Simulation summary

cubic Ti3VN4 (Pm-3m), neutral vacant nitrogen site, nitrogen-rich environment, lattice site 3d at (x, y, z) = (0.5, 0, 0)
functional: DFT (r2SCAN)
formation enthalpy: 2.87 eV